{"compound": "KC", "space_group": "Immm, #71", "method": "TPSS", "remark": "doubtful: it includes the strain energy of another functional's geometry", "energy relative to the I41/acd structure [meV/atom]": 1.740}